Relaxed structures from a DFT study of interstitial H near the interface of SiO2 on relaxed Si0.25Ge0.75(001)

They can include metastable forms and reference structures, such as a clean host or a free molecule. Learned potentials proposed many of the starting structures, and made any amorphous part.

A periodic cell (Ge140H9O144Si132, net moment 1 μB), relaxed in HSE06:
425
Lattice="11.2212 11.2212 0 -11.2212 11.2212 0 0.0683 0.5976 30.4881" pbc="T T T"
H 2.71 8.46 0
O -0.617 5.596 0.129
O 3.67 11.247 0.135
O -0.609 16.781 0.144
O -0.071 0.299 0.372
O -0.038 11.447 0.448
Ge 1.703 7.434 0.516
O -5.829 9.29 0.476
O 5.373 9.359 0.457
O -7.625 11.108 0.467
Ge -4.534 12.386 0.502
Ge 6.764 12.42 0.498
Ge 1.703 18.616 0.482
H 3.551 13.699 0.584
Si 4.799 4.826 0.722
Si 0.872 12.757 0.715
Si -4.549 17.622 0.729
Si 0.984 1.471 0.801
Si -4.508 6.39 0.763
Si 10.106 10.352 0.842
Si 4.853 16.031 0.764
Si -1.553 4.521 0.906
Si -1.13 10.316 0.875
Si -1.584 15.718 0.887
Si 3.104 12.395 1.173
Si -5.33 8.369 1.74
Si 5.871 8.404 1.698
Si -8.451 11.592 1.827
Ge 2.917 5.81 1.89
Ge -5.546 14.154 1.925
Ge 2.93 17.011 1.878
Ge 0.126 8.623 2.009
Ge -2.88 11.392 2.039
Ge 8.378 11.405 2.05
Ge 5.768 14.168 1.993
Ge 0.127 19.84 1.958
Ge -0.144 3.038 2.099
Ge -0.195 14.248 2.137
Ge -2.866 5.774 2.346
Ge -2.913 16.981 2.313
Ge 1.468 4.4 3.344
Ge -6.923 7.259 3.289
Ge 4.288 7.293 3.279
Ge -4.166 9.814 3.342
Ge 7.071 9.807 3.312
Ge -9.625 10.013 3.316
Ge -7.048 12.834 3.332
Ge 4.192 12.798 3.299
Ge 1.462 15.61 3.328
Ge -1.35 18.485 3.416
Ge -1.486 1.607 3.521
Ge -1.343 7.277 3.47
Ge 1.479 9.995 3.483
Ge -1.541 12.814 3.537
Ge -4.132 4.213 3.621
Ge -4.21 15.422 3.581
Ge -5.632 11.311 4.693
Ge 5.584 11.271 4.667
Ge -11.164 11.356 4.742
Si 2.839 14.201 4.735
Si 2.837 3.008 4.773
Ge -5.635 5.745 4.787
Ge 0.042 5.771 4.801
Ge 5.568 5.768 4.778
Si -8.3 8.615 4.757
Si 2.91 8.606 4.795
Si 8.488 8.602 4.827
Ge -0.025 11.374 4.823
Ge 0.037 16.994 4.773
Si -2.746 8.613 4.857
Si -2.75 2.931 5.018
Si -2.802 14.169 4.999
Ge 1.448 1.589 6.143
Ge 1.44 12.82 6.143
Ge -4.153 18.385 6.146
Ge 1.475 18.438 6.124
Si -1.341 4.371 6.231
Si 4.183 4.378 6.17
Ge -4.161 7.16 6.162
Ge 1.469 7.203 6.164
Si -6.986 9.973 6.158
Si -1.401 9.979 6.225
Si 4.235 9.967 6.169
Si 9.867 9.981 6.159
Ge -4.235 12.712 6.203
Ge 6.987 12.697 6.173
Si -1.359 15.599 6.2
Si 4.18 15.572 6.15
Ge 5.643 8.591 7.548
Ge 5.59 14.18 7.544
Ge 0.047 2.974 7.59
Ge -2.755 5.758 7.591
Ge 2.833 5.76 7.59
Ge -5.588 8.596 7.55
Ge 0.023 8.596 7.582
Ge 8.466 11.339 7.569
Ge -8.366 11.373 7.556
Ge -2.781 11.354 7.617
Ge 2.849 11.376 7.553
Ge -5.636 14.194 7.56
Ge 0.033 14.21 7.576
Ge -2.756 16.982 7.581
Ge 2.829 16.981 7.554
Ge 0.029 19.816 7.559
Ge 1.45 4.35 9.025
Ge -1.393 7.195 9.022
Ge 4.23 7.199 8.984
Ge -4.179 9.949 9.02
Ge 7.064 9.95 8.999
Ge -9.765 9.968 9.001
Ge 1.458 9.973 9.009
Ge -7.018 12.807 9.018
Ge -1.379 12.805 9
Ge 4.206 12.805 9.011
Ge 9.837 12.793 8.99
Ge 7.052 15.545 8.984
Ge -4.165 15.553 8.989
Ge 1.445 15.583 9.006
Ge -1.389 18.421 9.005
Ge 4.22 18.412 8.971
Ge 0 5.739 10.411
Si -2.792 8.588 10.41
Si 2.86 8.584 10.401
Ge -5.586 11.385 10.414
Ge 0.028 11.381 10.418
Ge 5.646 11.381 10.398
Si -8.373 14.211 10.423
Si -2.749 14.193 10.395
Si 2.844 14.217 10.407
Si 8.471 14.185 10.388
Ge -5.603 16.977 10.382
Ge 0 16.966 10.402
Ge 5.611 16.973 10.372
Si -2.785 19.807 10.402
Si 2.856 19.8 10.394
Ge 0.026 22.596 10.412
Si -6.985 9.962 11.75
Si -1.412 9.966 11.74
Si 4.245 9.967 11.75
Si -1.411 21.184 11.737
Si -1.399 4.328 11.776
Ge -4.197 7.176 11.774
Ge 1.457 7.154 11.763
Ge -9.766 12.829 11.805
Ge -4.136 12.82 11.797
Ge 1.461 12.835 11.805
Ge 7.083 12.818 11.792
Si -7 15.592 11.771
Si -1.396 15.556 11.777
Si 4.214 15.592 11.764
Ge -4.192 18.404 11.777
Ge 1.452 18.377 11.761
Ge -2.797 5.721 13.146
Ge -0.038 8.548 13.086
Ge -8.313 11.382 13.146
Ge 2.915 11.387 13.149
Ge -2.794 16.947 13.148
Ge -0.038 19.77 13.088
Ge 0.017 3.012 13.223
Ge 2.834 5.716 13.21
Ge -5.639 8.576 13.188
Ge 5.585 8.58 13.193
Ge -2.731 11.365 13.189
Ge 8.49 11.364 13.183
Ge 0.019 14.235 13.224
Ge -5.559 14.28 13.166
Ge 5.655 14.28 13.159
Ge 2.827 16.936 13.207
Ge 1.399 9.959 14.412
Ge 1.395 21.185 14.414
Ge -1.385 7.093 14.546
Ge -1.384 18.316 14.549
Ge 4.135 7.2 14.639
Ge -4.13 9.912 14.575
Ge 7.091 9.922 14.576
Ge -6.878 12.822 14.569
Ge -1.378 12.823 14.64
Ge 4.343 12.83 14.577
Ge 9.841 12.821 14.635
Ge 4.128 18.423 14.632
Ge 1.454 4.344 14.725
Ge 1.45 15.567 14.73
Ge -4.216 15.683 14.685
Ge 6.997 15.682 14.68
Si -2.709 8.523 15.934
Si 2.656 8.606 15.924
Ge 0.096 11.345 15.94
Si -2.709 19.752 15.93
Si 2.655 19.831 15.919
Ge 0.097 22.574 15.943
Ge -5.462 11.361 15.986
Ge 5.764 11.371 15.994
Si -8.321 14.095 16.031
Si 2.896 14.1 16.04
Si -2.79 14.243 15.995
Si 8.426 14.241 15.984
Ge 0.015 5.82 16.125
Ge 5.571 5.929 16.139
Ge 0.01 17.041 16.132
Ge 5.562 17.154 16.131
Ge -7.451 10.383 17.03
Ge 3.773 10.383 17.025
Si -0.909 9.52 17.105
Si -9.168 12.098 17.116
Si 2.051 12.092 17.109
Si -0.909 20.748 17.101
Si 0.82 19.064 17.24
Si 0.823 7.838 17.253
Si -4.011 12.772 17.33
Si 7.217 12.781 17.343
Si -4.163 7.385 17.423
Si 7.065 7.395 17.422
Si -6.948 15.52 17.37
Si 4.273 15.529 17.375
Ge -1.308 4.202 17.472
Ge -1.314 15.433 17.497
H -0.292 3.157 17.954
H -0.292 14.393 17.981
O -2.813 12.139 18.29
O 8.42 12.154 18.302
O -3.484 6.256 18.364
O 6.491 8.559 18.443
O -3.46 17.515 18.383
O 3.286 5.073 18.47
O -4.72 8.539 18.464
H -7.251 10.028 18.5
H 3.965 10.031 18.497
Si -5.672 13.891 18.528
Si 5.546 13.9 18.534
O 3.309 16.307 18.496
O -1.329 9.966 18.637
O -1.324 21.193 18.635
O 1.857 12.042 18.766
O -9.362 12.064 18.773
O 1.016 7.706 18.902
O 4.352 12.847 18.944
O 1.018 18.946 18.886
O -6.859 12.844 18.971
Si -2.337 5.493 19.202
Si -2.332 16.738 19.233
Si -2.216 11.097 19.374
Si 9.013 11.101 19.378
O 0.877 5.214 19.613
Si 2.375 4.642 19.737
O -1.285 6.608 19.75
Si -8.292 12.825 19.719
Si 2.923 12.826 19.698
O 0.915 16.47 19.658
O 2.269 14.279 19.833
Si 2.396 15.859 19.756
O -1.263 17.834 19.787
O 2.298 3.063 19.879
Si 6.652 9.175 19.933
O -4.964 14.384 19.897
O 6.201 14.396 19.928
Si 0.314 6.695 19.953
Si -4.563 9.161 19.952
O -3.513 10.38 20.032
O 7.713 10.384 20.026
Si 0.338 17.951 19.964
O -3.059 4.809 20.487
O -6.01 9.688 20.482
O 5.211 9.715 20.465
O -1.262 11.85 20.467
O 9.966 11.843 20.48
O -3.075 16.069 20.516
O -4.07 8.022 21.009
O 7.134 8.021 20.979
Si -4.51 15.473 20.976
Si 6.721 15.485 20.979
O -5.667 16.598 21.034
O 2.957 5.199 21.12
O 5.609 16.654 21.052
O -8.038 12.216 21.175
O 3.194 12.238 21.16
O 3.016 16.335 21.156
O 4.028 7.534 21.298
O 3.98 18.728 21.265
O 0.647 7.121 21.468
O 0.699 18.431 21.457
Si 4.221 5.984 21.699
Si -6.802 8.992 21.721
Si 4.445 9.032 21.729
Si 4.244 17.198 21.704
Si -0.653 11.499 21.938
Si 10.561 11.482 21.955
O -8.098 9.827 22.178
O 3.144 9.857 22.186
O -1.161 9.994 22.188
O -10.27 11.46 22.188
O 0.959 11.474 22.155
O -1.175 21.197 22.188
Si -8.662 11.341 22.367
Si 2.564 11.368 22.352
O -4.35 14.697 22.37
O 6.886 14.728 22.381
Si -4.287 8.019 22.616
Si 6.929 8.009 22.586
O -5.694 8.796 22.911
O 5.577 8.872 22.903
O -1.274 12.518 23.022
O 9.923 12.481 23.045
Si 0.519 18.14 23.031
Si 0.475 6.881 23.05
O -4.431 17.718 23.118
O -4.302 6.508 23.169
O 4.17 5.797 23.3
O -0.249 16.739 23.264
O 4.239 17.05 23.312
O -0.223 5.464 23.384
O 8.187 8.597 23.352
O -3.096 8.743 23.377
Si -1.563 9.16 23.495
Si -1.544 20.354 23.499
O -0.514 7.974 23.676
O -0.416 19.248 23.718
O 1.892 6.984 23.802
O -8.109 11.852 23.8
O 3.092 11.903 23.784
O 1.932 18.16 23.792
Si -4.63 14.259 23.892
Si 6.581 14.286 23.895
O -5.953 13.353 24.029
O 5.202 13.466 24.013
O -1.328 3.442 24.442
Si -1.804 13.22 24.375
Si 9.337 13.174 24.379
O -3.41 13.33 24.381
O 7.729 13.253 24.355
Si 3.172 6.285 24.476
O -1.192 14.691 24.453
Si 3.22 17.501 24.487
Si -1.088 16.277 24.564
Si -4.12 17.127 24.596
Si -1.08 4.996 24.671
Si -4.049 5.931 24.663
O -4.751 15.639 24.748
O -2.524 16.991 24.692
O -1.518 10.043 24.807
Si -7.104 12.575 24.85
Si 4.107 12.61 24.832
O 6.552 15.654 24.781
O -1.598 21.258 24.8
O -2.455 5.821 24.855
O 2.776 5.001 25.351
O 3.911 7.367 25.413
O 2.841 16.202 25.35
O 3.924 18.595 25.439
O -7.969 13.668 25.648
O -4.703 6.99 25.711
O 6.506 6.964 25.676
O -1.345 12.422 25.703
O 9.781 12.402 25.73
O 3.245 13.643 25.714
O -6.46 11.561 25.95
O 4.81 11.562 25.86
O -0.289 16.691 25.899
O -0.234 5.205 26.022
Si -0.941 10.893 26.005
Si 10.197 10.871 26.014
O 0.672 10.733 26.108
O 0.59 21.959 26.111
Si 3.232 3.866 26.392
Si -6.042 7.584 26.438
Si 5.174 7.577 26.399
Si 3.247 15.08 26.427
O 5.217 9.145 26.791
O -6.016 9.147 26.87
O -6.568 15.424 27.074
O 4.666 15.396 27.123
Si -6.721 10.572 27.218
Si 4.581 10.596 27.151
O -1.582 10.32 27.375
O 9.568 10.262 27.374
O -8.329 10.434 27.365
O 2.978 10.537 27.4
Si -9.816 11.009 27.488
Si 1.464 11.049 27.492
Si -0.544 16.416 27.461
O 2.196 3.801 27.601
Si -0.464 5.103 27.608
O 2.18 15.053 27.613
O 1.264 12.622 27.75
O 4.998 6.724 27.763
O -9.93 12.584 27.777
O -0.372 14.825 27.756
O 5.002 17.928 27.784
O -2.034 16.892 27.896
O -1.957 5.625 27.974
O -0.272 3.569 28.135
Si 1.02 14.133 28.224
Si -5.991 16.404 28.213
Si 5.266 16.393 28.236
O 0.628 6.081 28.309
O -4.43 16.003 28.342
O 6.837 16.017 28.332
O 0.554 17.293 28.274
Si 1.169 2.848 28.368
O 5.248 11.136 28.54
Si -0.857 9.762 28.705
O 0.699 10.248 28.676
O -6.193 11.145 28.659
Si -0.921 20.955 28.713
O 0.634 21.438 28.671
O -0.807 8.164 28.851
O -0.868 19.361 28.9
Si -3.155 16.694 29.041
Si -3.124 5.47 29.076
Si 0.225 7.089 29.516
Si 0.193 18.28 29.511
O -6.708 16.224 29.65
O 4.587 16.214 29.687
O -3.699 18.075 29.737
O -3.672 6.857 29.759
H -3.77 13.543 29.753
H 7.555 13.606 29.78
O 1.077 14.197 29.817
O 1.559 2.807 29.927
O -1.676 10.357 29.956
O 9.504 10.377 29.954
Si 5.228 11.368 30.166
O -2.517 15.73 30.198
O -2.525 4.517 30.261
Si -6.113 11.324 30.293
H 2.773 20.234 30.427

A periodic cell (Ge140H9O144Si132, charge -1), relaxed in HSE06:
425
Lattice="11.2212 11.2212 0 -11.2212 11.2212 0 0.0683 0.5976 30.4881" pbc="T T T"
O -0.621 5.581 0.117
O -0.609 16.77 0.147
O 3.662 11.176 0.18
O -0.072 0.296 0.379
O 5.422 9.334 0.439
O -0.038 11.464 0.425
Ge 1.684 7.45 0.537
O -5.838 9.29 0.478
O -7.628 11.114 0.468
Ge -4.526 12.381 0.515
Ge 6.753 12.423 0.504
H 3.635 13.607 0.539
Ge 1.703 18.613 0.496
Si 4.795 4.824 0.733
Si 0.894 12.754 0.729
Si -4.55 17.611 0.746
Si 0.98 1.471 0.813
Si -4.501 6.397 0.767
Si 4.862 16.04 0.768
Si -1.56 4.523 0.912
Si -1.097 10.309 0.887
Si 10.102 10.352 0.851
Si -1.576 15.703 0.898
Si 3.112 12.355 1.202
Si -5.324 8.375 1.743
Si 5.866 8.391 1.71
Si -8.452 11.594 1.833
Ge 2.912 5.818 1.891
Ge -5.545 14.151 1.93
Ge 2.935 17.007 1.887
Ge -2.856 11.393 2.042
Ge 5.776 14.183 1.992
Ge 0.122 19.837 1.966
Ge -0.148 3.042 2.106
Ge 0.192 8.684 2.081
Ge 8.369 11.403 2.054
Ge -0.195 14.231 2.153
Ge -2.909 16.967 2.319
Ge -2.853 5.796 2.353
Ge 1.721 10.227 3.235
Ge 1.465 4.408 3.348
Ge -6.917 7.259 3.293
Ge 4.259 7.314 3.296
Ge -4.153 9.816 3.341
Ge 7.06 9.807 3.319
Ge -9.626 10.012 3.32
Ge -7.047 12.834 3.338
Ge 4.203 12.823 3.291
Ge 1.464 15.601 3.333
Ge -1.318 7.306 3.449
Ge -1.355 18.48 3.424
Ge -1.491 1.606 3.523
Ge -4.121 4.224 3.611
Ge -1.514 12.785 3.569
Ge -4.211 15.416 3.591
Ge 0.054 0.135 4.745
Si 2.823 8.67 4.732
Ge -5.625 11.309 4.692
Ge 0.046 11.282 4.745
Ge 5.564 11.274 4.666
Si 2.836 14.191 4.744
Si 2.834 3.011 4.773
Ge -5.632 5.741 4.789
Ge 0.033 5.782 4.8
Ge 5.557 5.774 4.769
Si -8.298 8.614 4.759
Si 8.481 8.602 4.83
Ge 0.038 16.989 4.775
Si -2.736 8.608 4.857
Si -2.756 2.932 5.018
Si -2.793 14.158 4.998
Ge 1.446 1.59 6.143
Ge 1.48 7.222 6.138
Si 4.205 9.946 6.142
Ge 1.415 12.789 6.115
Si 4.178 15.569 6.149
Ge -4.162 18.383 6.146
Ge 1.475 18.435 6.124
Si -1.342 4.372 6.225
Si 4.181 4.382 6.17
Ge -4.158 7.161 6.157
Si -6.983 9.973 6.158
Si -1.377 9.99 6.196
Si 9.864 9.979 6.16
Ge -4.231 12.71 6.206
Ge 6.98 12.693 6.166
Si -1.36 15.594 6.202
Ge -5.585 8.594 7.548
Ge 5.627 8.597 7.534
Ge 2.846 11.375 7.536
Ge 5.588 14.177 7.543
Ge 0.044 2.977 7.588
Ge -2.756 5.758 7.59
Ge 2.821 5.77 7.576
Ge 0.02 8.591 7.568
Ge -2.766 11.343 7.601
Ge 8.461 11.34 7.567
Ge -8.366 11.373 7.554
Ge -5.637 14.193 7.555
Ge 0.038 14.196 7.563
Ge -2.759 16.981 7.577
Ge 2.831 16.98 7.554
Ge 0.028 19.814 7.559
Ge 1.452 4.353 9.019
Ge -1.391 7.199 9.015
Ge 4.225 7.198 8.976
Ge 7.057 9.946 8.99
Ge -9.765 9.968 8.999
Ge -4.172 9.951 9.012
Ge 1.457 9.969 8.996
Ge -7.018 12.808 9.016
Ge -1.38 12.802 8.992
Ge 4.198 12.799 9.003
Ge 9.835 12.793 8.987
Ge 7.051 15.543 8.98
Ge -4.166 15.552 8.987
Ge 1.442 15.576 8.998
Ge -1.392 18.419 9.003
Ge 4.22 18.413 8.97
Ge -0.002 5.738 10.405
Si -2.791 8.585 10.407
Si 2.857 8.584 10.394
Ge -5.583 11.382 10.407
Ge 0.029 11.376 10.409
Ge 5.642 11.379 10.392
Si -8.375 14.213 10.419
Si -2.748 14.19 10.39
Si 2.843 14.214 10.402
Si 8.469 14.185 10.387
Ge -5.607 16.978 10.375
Ge -0.001 16.962 10.396
Ge 5.611 16.971 10.37
Si -2.79 19.808 10.397
Si 2.856 19.799 10.393
Ge 0.024 22.596 10.409
Si -6.984 9.962 11.748
Si -1.412 9.966 11.736
Si 4.243 9.965 11.746
Si -1.414 21.183 11.734
Si -1.399 4.328 11.774
Ge -4.198 7.175 11.771
Ge 1.455 7.153 11.758
Ge -9.767 12.829 11.802
Ge -4.136 12.818 11.793
Ge 1.458 12.831 11.799
Ge 7.08 12.816 11.788
Si -7.001 15.592 11.768
Si -1.397 15.554 11.774
Si 4.212 15.591 11.761
Ge -4.194 18.402 11.773
Ge 1.45 18.374 11.758
Ge -2.798 5.721 13.144
Ge -0.038 8.547 13.083
Ge -8.313 11.382 13.144
Ge 2.913 11.386 13.146
Ge -2.795 16.947 13.144
Ge -0.04 19.769 13.085
Ge 0.016 3.011 13.221
Ge 2.832 5.716 13.206
Ge -5.639 8.575 13.186
Ge 5.584 8.579 13.189
Ge -2.732 11.363 13.186
Ge 8.488 11.363 13.18
Ge 0.019 14.233 13.22
Ge -5.561 14.279 13.163
Ge 5.654 14.278 13.157
Ge 2.826 16.936 13.205
Ge 1.398 9.958 14.411
Ge 1.394 21.184 14.412
Ge -1.385 7.093 14.544
Ge -1.386 18.317 14.548
Ge 4.133 7.199 14.637
Ge -4.13 9.911 14.574
Ge 7.09 9.921 14.575
Ge -6.879 12.822 14.568
Ge -1.378 12.822 14.637
Ge 4.341 12.829 14.575
Ge 9.84 12.82 14.633
Ge 4.127 18.423 14.631
Ge 1.453 4.344 14.723
Ge 1.448 15.565 14.727
Ge -4.217 15.681 14.682
Ge 6.996 15.681 14.678
Si -2.71 8.522 15.936
Si 2.655 8.605 15.924
Ge 0.095 11.345 15.941
Si -2.71 19.753 15.931
Si 2.653 19.83 15.92
Ge 0.097 22.574 15.943
Ge -5.462 11.361 15.986
Ge 5.763 11.37 15.994
Si -8.322 14.095 16.03
Si 2.894 14.099 16.04
Si -2.79 14.242 15.993
Si 8.424 14.239 15.983
Ge 0.015 5.82 16.123
Ge 5.571 5.929 16.137
Ge 0.009 17.041 16.13
Ge 5.561 17.154 16.131
Ge -7.453 10.383 17.03
Ge 3.772 10.383 17.026
Si -0.909 9.519 17.106
Si -9.168 12.099 17.116
Si 2.05 12.091 17.111
Si -0.909 20.748 17.101
Si 0.819 19.064 17.242
Si 0.822 7.837 17.255
Si -4.01 12.771 17.33
Si 7.216 12.781 17.344
Si -4.163 7.385 17.425
Si 7.063 7.395 17.422
Si -6.948 15.52 17.368
Si 4.272 15.529 17.374
Ge -1.309 4.202 17.47
Ge -1.316 15.434 17.495
H -0.295 3.158 17.957
H -0.295 14.396 17.985
O -2.812 12.142 18.296
O 8.416 12.154 18.308
O -3.486 6.258 18.371
O 6.49 8.558 18.446
O -3.461 17.518 18.387
O 3.288 5.072 18.473
O -4.719 8.539 18.469
H -7.256 10.027 18.501
H 3.963 10.031 18.498
Si -5.671 13.892 18.527
Si 5.545 13.901 18.532
O 3.309 16.306 18.498
O -1.329 9.966 18.639
O -1.322 21.195 18.637
O 1.857 12.042 18.77
O -9.362 12.069 18.775
O 1.016 7.703 18.905
O 4.354 12.847 18.947
O 1.017 18.944 18.89
O -6.856 12.844 18.974
Si -2.337 5.491 19.202
Si -2.333 16.737 19.232
Si -2.214 11.098 19.377
Si 9.014 11.101 19.38
O 0.878 5.211 19.616
Si 2.378 4.643 19.74
Si -8.288 12.825 19.72
Si 2.924 12.825 19.7
O 0.917 16.469 19.665
O -1.285 6.604 19.754
O 2.27 14.278 19.839
Si 2.398 15.858 19.759
O -1.264 17.831 19.791
O 2.306 3.065 19.89
Si 6.653 9.173 19.935
O -4.966 14.388 19.897
O 6.197 14.399 19.929
Si 0.314 6.692 19.956
Si -4.561 9.163 19.955
O -3.512 10.384 20.036
O 7.716 10.38 20.031
Si 0.338 17.949 19.967
O -3.056 4.804 20.488
O -6.008 9.69 20.487
O 5.213 9.716 20.47
O -1.259 11.848 20.472
O 9.966 11.843 20.485
O -3.077 16.071 20.518
O -4.066 8.028 21.015
O 7.133 8.019 20.982
Si -4.511 15.475 20.977
Si 6.721 15.485 20.98
O -5.669 16.6 21.04
O 2.956 5.207 21.121
O 5.614 16.659 21.054
O -8.036 12.213 21.176
O 3.196 12.239 21.163
O 3.021 16.335 21.158
O 4.032 7.538 21.31
O 3.981 18.73 21.267
O 0.648 7.116 21.471
O 0.697 18.429 21.461
Si 4.22 5.986 21.706
Si -6.801 8.993 21.725
Si 4.45 9.036 21.736
Si 4.248 17.199 21.706
Si -0.65 11.499 21.943
Si 10.562 11.482 21.958
O -8.097 9.827 22.183
O 3.15 9.861 22.195
O -1.153 9.992 22.195
O -10.269 11.462 22.19
O 0.963 11.477 22.16
O -1.171 21.196 22.192
Si -8.661 11.342 22.37
Si 2.568 11.373 22.359
O -4.352 14.697 22.37
O 6.884 14.728 22.382
Si -4.283 8.025 22.622
Si 6.933 8.008 22.589
O -5.694 8.796 22.916
O 5.586 8.878 22.908
O -1.274 12.516 23.025
O 9.923 12.479 23.05
Si 0.523 18.14 23.036
Si 0.475 6.877 23.054
O -4.434 17.718 23.123
O -4.291 6.514 23.172
O 4.165 5.795 23.307
O -0.248 16.741 23.274
O 4.245 17.051 23.313
O -0.216 5.457 23.39
O -3.098 8.76 23.384
O -3.024 19.809 23.35
Si -1.56 9.162 23.503
Si -1.538 20.354 23.504
O -0.525 7.963 23.674
O -0.404 19.254 23.725
O 1.891 6.988 23.807
O -8.109 11.854 23.803
O 3.095 11.909 23.79
O 1.939 18.159 23.79
Si -4.631 14.26 23.893
Si 6.581 14.289 23.898
O -5.957 13.359 24.029
O 5.204 13.469 24.019
O -1.324 3.439 24.447
Si -1.809 13.218 24.377
Si 9.337 13.173 24.385
O -3.415 13.323 24.377
O 7.73 13.255 24.356
O -1.204 14.692 24.448
Si 3.171 6.29 24.485
Si 3.226 17.5 24.489
Si -1.089 16.276 24.574
Si -4.119 17.13 24.602
Si -1.075 4.992 24.679
Si -4.043 5.934 24.667
O -2.522 16.999 24.697
O -1.501 10.041 24.816
Si 4.11 12.613 24.842
O -4.744 15.64 24.751
O 6.555 15.659 24.78
O -1.601 21.258 24.803
O -2.45 5.819 24.857
Si -7.106 12.581 24.854
O 2.844 16.202 25.349
O 2.775 5.009 25.364
O 3.915 7.375 25.414
O 3.93 18.597 25.438
O -7.972 13.678 25.646
O -4.698 6.996 25.709
O 6.506 6.968 25.679
O -1.354 12.423 25.707
O 9.777 12.398 25.735
O 3.248 13.647 25.721
O 4.815 11.564 25.867
O -0.29 16.679 25.91
O -0.23 5.202 26.029
Si -0.938 10.898 26.018
Si 10.195 10.868 26.021
O -6.461 11.57 25.955
O 0.676 10.755 26.116
O 0.589 21.96 26.112
Si 3.234 3.871 26.401
Si -6.038 7.591 26.439
Si 5.175 7.581 26.407
Si 3.248 15.085 26.435
O 5.22 9.148 26.797
O -6.014 9.155 26.864
O -6.565 15.425 27.078
O 4.668 15.406 27.124
Si -6.721 10.577 27.224
Si 4.582 10.599 27.162
O -1.578 10.323 27.385
O 9.569 10.254 27.378
O -8.329 10.435 27.36
O 2.978 10.537 27.398
Si -9.816 11.01 27.491
Si 1.468 11.056 27.506
Si -0.542 16.412 27.477
O 2.201 3.798 27.611
Si -0.46 5.104 27.618
O 2.18 15.061 27.616
O 4.998 6.722 27.765
O -9.93 12.585 27.776
O 1.279 12.628 27.774
O -0.366 14.822 27.775
O 5.005 17.935 27.783
O -2.032 16.889 27.906
O -1.956 5.619 27.975
O -0.269 3.568 28.139
Si 1.031 14.14 28.249
Si -5.987 16.403 28.221
Si 5.269 16.401 28.241
O 0.633 6.083 28.311
O -4.426 16.003 28.343
O 6.839 16.023 28.329
O 0.556 17.297 28.278
Si 1.171 2.847 28.377
O 5.242 11.142 28.55
Si -0.852 9.758 28.718
O 0.705 10.243 28.678
O -6.196 11.148 28.663
Si -0.919 20.952 28.721
O 0.636 21.438 28.671
O -0.803 8.158 28.843
O -0.865 19.359 28.909
Si -3.123 5.471 29.082
Si -3.153 16.691 29.054
Si 0.231 7.091 29.525
Si 0.196 18.277 29.523
O -6.704 16.222 29.655
O 4.588 16.228 29.688
O -3.7 18.07 29.748
O -3.67 6.861 29.758
H -3.781 13.541 29.755
H 7.551 13.587 29.778
O 1.098 14.218 29.837
O 1.559 2.8 29.934
O -1.663 10.351 29.97
O 9.506 10.379 29.957
Si 5.224 11.352 30.184
O -2.515 15.723 30.205
O -2.533 4.515 30.267
Si -6.112 11.328 30.302
H 2.765 20.234 30.433
H 2.786 9.033 30.48
